| compound | case | theory | remark | result |
|---|---|---|---|---|
| slab model of the orthorhombic Pbcn HfO₂ (001) surface (free-standing, 2 cation layers) | indexed with a = 4.9 Å, b = 5.7 Å, c = 5.2 Å, no adsorbates | one-shot HSE06 on r2SCAN+rVV10 orbitals and geometries | not checked against measurements; the film left that phase as it relaxed, and what it became depends on the search | slab energy in excess of the bulk crystal divided by the total area of both surfaces 1.333 J/m²; relative energy ΔE referenced to monoclinic P21/c bulk 1228.7 meV per cation |
| vacuum-separated ZrO₂ (001) slab containing 6 cation planes and constructed from the non-centrosymmetric orthorhombic structure (space group Pca2_1) | polar axis c, with 1 × (O²⁻ added on the positive face and O²⁻ taken off on the negative face) per 27 Å² cell, faces named by its polarization as cut | LDA on r2SCAN+rVV10 geometries | not checked against measurements; the film left that phase as it relaxed, and what it became depends on the search | slab energy in excess of the bulk crystal divided by the total area of both surfaces 1.839 J/m²; relative energy ΔE referenced to monoclinic P21/c bulk 550.8 meV per cation; vacuum-level shift on going from the negatively to the positively polarised face -0.27 eV |
| a free-standing (001) film of 6 cation layers cut from polar orthorhombic (Pca21) Hf0.5Zr0.5O2 | polar axis c, Hf and Zr in alternate planes, with 3 H2O taken up on each face per 26 Å² cell, faces named by its polarization as cut | PBEsol on r2SCAN+rVV10 geometries | not checked against measurements; the film left that phase as it relaxed, and what it became depends on the search | slab energy in excess of the bulk crystal and free H₂O at 0 K, divided by the total area of both surfaces -0.439 J/m²; total energy referenced to the bulk monoclinic (P21/c) crystal and isolated H₂O molecules at T = 0 K -65.1 meV per cation |